Computed values

PBEsol predicts that CuPdTe2 (P-3m1, no. 164) has a volume per atom of 20.4 Å^3/atom.
r²SCAN+rVV10 gives SrSn4Te5 (I4, no. 79) a volume per atom of 33.1 Å^3/atom.